Simulation summary

Calculations on FrGa(SO4)2 (#147) with r2SCAN shifted to the HSE06 gap yield a static index of refraction (electronic only) of 1.61, an ε_inf of 2.58, an optical constant n at 589 nm of 1.62, a birefringence in the long-wavelength limit of 0.009, a birefringence value (Δn) at λ = 589 nm of 0.010 and a νd of 77.
Calculations on KCu2HfBr8 (#2) with r2SCAN+rVV10 shifted to the HSE06 gap yield a static index of refraction (electronic only) of 2.25, an ε_inf of 5.05, an optical constant n at 589 nm of 1.86, a birefringence in the long-wavelength limit of 0.476, a birefringence value (Δn) at λ = 589 nm of 0.592 and an E_onset (direct absorption, α = 1/μm) of 0.95 eV.
With r2SCAN+rVV10 shifted to the HSE06 gap, we obtain for C22H16CoN14S2 (P-1) a static index of refraction (electronic only) of 1.79, an ε_inf of 3.20, an optical constant n at 589 nm of 1.82, a birefringence in the long-wavelength limit of 0.295, a birefringence value (Δn) at λ = 589 nm of 0.319 and a νd of 32.
Calculations on CsKCdBr4 (#11) with r2SCAN+rVV10 shifted to the HSE06 gap yield a static index of refraction (electronic only) of 1.72, an ε_inf of 2.97, an optical constant n at 589 nm of 1.76, a birefringence in the long-wavelength limit of 0.022, a birefringence value (Δn) at λ = 589 nm of 0.022 and a νd of 30.
Calculations on LiSrCeS3 (#62) with r2SCAN shifted to the HSE06 gap yield a static index of refraction (electronic only) of 2.18, an ε_inf of 4.73, an optical constant n at 589 nm of 2.25, a birefringence in the long-wavelength limit of 0.017, a birefringence value (Δn) at λ = 589 nm of 0.022 and an E_onset (direct absorption, α = 1/μm) of 2.81 eV.
With r2SCAN shifted to the HSE06 gap, we obtain for Cs3RbCu2F9 (#164) a static index of refraction (electronic only) of 2.38, an ε_inf of 5.65, an optical constant n at 589 nm of 1.71, a birefringence in the long-wavelength limit of 1.564, a birefringence value (Δn) at λ = 589 nm of 1.317 and an E_onset (direct absorption, α = 1/μm) of 0.90 eV.
With r2SCAN shifted to the HSE06 gap, we obtain for AgSi2BO6 (#15) a static index of refraction (electronic only) of 1.65, an ε_inf of 2.71, an optical constant n at 589 nm of 1.66, a birefringence in the long-wavelength limit of 0.017, a birefringence value (Δn) at λ = 589 nm of 0.017 and a νd of 70.
Calculations on KNaSnF6 (#149) with r2SCAN shifted to the HSE06 gap yield a static index of refraction (electronic only) of 1.35, an ε_inf of 1.83, an optical constant n at 589 nm of 1.36, a birefringence in the long-wavelength limit of 0.008, a birefringence value (Δn) at λ = 589 nm of 0.008 and a νd of 92.
Calculations on Na3In3SnS8 (#166) with r2SCAN shifted to the HSE06 gap yield a static index of refraction (electronic only) of 2.34, an ε_inf of 5.46, an optical constant n at 589 nm of 2.45, a birefringence in the long-wavelength limit of 0.125, a birefringence value (Δn) at λ = 589 nm of 0.154 and an E_onset (direct absorption, α = 1/μm) of 3.22 eV.
With r2SCAN shifted to the HSE06 gap, we obtain for Rb2LiFeH6 (#164) a static index of refraction (electronic only) of 1.66, an ε_inf of 2.76, an optical constant n at 589 nm of 1.69, a birefringence in the long-wavelength limit of 0.040, a birefringence value (Δn) at λ = 589 nm of 0.047 and a νd of 34.
With r2SCAN+rVV10 shifted to the HSE06 gap, we obtain for Na2MgPuTe4 (#10) a static index of refraction (electronic only) of 3.59, an ε_inf of 12.9, an optical constant n at 589 nm of 2.72, a birefringence in the long-wavelength limit of 0.945, a birefringence value (Δn) at λ = 589 nm of 0.885 and an E_onset (direct absorption, α = 1/μm) of 0.45 eV.
With r2SCAN shifted to the HSE06 gap, we obtain for Li2AgRhCl6 (#146) a static index of refraction (electronic only) of 2.09, an ε_inf of 4.39, an optical constant n at 589 nm of 2.23, a birefringence in the long-wavelength limit of 0.030, a birefringence value (Δn) at λ = 589 nm of 0.043 and a νd of 8.4.
Calculations on Ba2WN3 (#2) with r2SCAN shifted to the HSE06 gap yield a static index of refraction (electronic only) of 2.58, an ε_inf of 6.66, an optical constant n at 589 nm of 2.76, a birefringence in the long-wavelength limit of 0.222, a birefringence value (Δn) at λ = 589 nm of 0.457 and an E_onset (direct absorption, α = 1/μm) of 1.42 eV.
Calculations on C4H7NO5 (#19) with r2SCAN+rVV10 shifted to the HSE06 gap yield a static index of refraction (electronic only) of 1.61, an ε_inf of 2.60, an optical constant n at 589 nm of 1.63, a birefringence in the long-wavelength limit of 0.039, a birefringence value (Δn) at λ = 589 nm of 0.042 and a νd of 62.
With r2SCAN+rVV10 shifted to the HSE06 gap, we obtain for C20H24Br2N8O6S2 (#2) a static index of refraction (electronic only) of 1.77, an ε_inf of 3.13, an optical constant n at 589 nm of 1.83, a birefringence in the long-wavelength limit of 0.402, a birefringence value (Δn) at λ = 589 nm of 0.512 and a νd of 14.
Calculations on CrTa2O5N (#1) with r2SCAN+U shifted to the HSE06 gap yield a static index of refraction (electronic only) of 2.37, an ε_inf of 5.62, an optical constant n at 589 nm of 2.47, a birefringence in the long-wavelength limit of 0.209, a birefringence value (Δn) at λ = 589 nm of 0.245 and a νd of 18.